| Compound | Case | Method | Remark | Core-level Cl 2p3/2 binding energy (from the vacuum level of the adsorbate-free surface, calibrated to one measured line) [eV] |
|---|---|---|---|---|
| hydroxylated monoclinic HfO2(001), with 7.6 bridging OH per nm² | Cl atom (bonded to Hf of the surface; accepting an H bond from O) of reacted SiMe3Cl (split into C3H9Si (on O) and Cl (on Hf)), coverage 0.95 per nm² | r2SCAN ΔSCF on r2SCAN+rVV10 geometries | its lab check passed, but had no case like this; other products may be lower | 202.82 |
| hydroxylated α-Al2O3(0001) surface with 15.3 bridging OH groups per nm² | Cl atom (bonded to Ga; accepting 2 H bonds from O) of intact adsorbed GaCl, surface coverage 0.73 nm⁻² | PBEsol ΔSCF on r2SCAN+rVV10 geometries | its lab check passed, but had no case like this; partly dissociated, with a bond stretched by over 18% | 201.78 |